Compound	Space group	Functional	Mean linear thermal expansion coefficient at 300 K from r2SCAN [ppm/°C]	Mean linear CTE (300–1000 K, r2SCAN) [ppm/°C]	Grüneisen γ (300 K, r²SCAN)	(∂P/∂T)_V at 300 K (r2SCAN) [MPa/K]	measured
Hf3Zr2Si4	P4_12_12, #92	r2SCAN, quasi-harmonic to first order	7.5	8.1	1.56	3.27	-
Li4Sr3Ge2N6	C2/m, #12	r2SCAN, quasi-harmonic to first order	13.7	15.8	1.46	3.60	-
Al2GeTe	I-42d, #122	r2SCAN+rVV10, quasi-harmonic to first order	5.9	6.6	0.71	1.00	-
CoPt3O6	Cmmm, #65	r2SCAN, quasi-harmonic to first order	6.1	7.5	1.46	3.94	-
Zr5Al3	I4/mcm	r2SCAN, quasi-harmonic to first order	7.7	8.1	1.28	2.42	-
α-titanium silicon carbide	-	r2SCAN, quasi-harmonic to first order	7.06	8.4	1.55	3.99	linear thermal expansion coefficient = 9.1 10⁻⁶/K (312 MAX phase, polycrystal, dilatometry)
Magnéli phase V5O9	P-1	r2SCAN, quasi-harmonic to first order	6.8	7.9	1.31	4.24	-
ZrSiO4	I41/amd	r2SCAN, quasi-harmonic to first order	2.9	4.0	0.74	1.86	linear thermal expansion coefficient = 4.2 10⁻⁶/K (zircon, 293 to 1273 K), Grüneisen parameter = 0.99 (zircon, from thermal expansion, bulk modulus and specific heat, from elastic constants)
MAX-phase Mo2GaC	-	r2SCAN, quasi-harmonic to first order	7.6	8.42	1.68	4.49	-
Rh3CdB	Pm-3m, #221	r2SCAN, quasi-harmonic to first order	9.7	10.6	2.13	5.71	-
Hf2Ni2Rh4B	I4/mmm, #139	r2SCAN, quasi-harmonic to first order	7.9	8.4	1.91	5.33	-
GdScO3	Pnma	r2SCAN, quasi-harmonic to first order	7.6	8.87	1.49	3.92	linear thermal expansion coefficient = 10.9 10⁻⁶/K (orthorhombic perovskite, single crystal)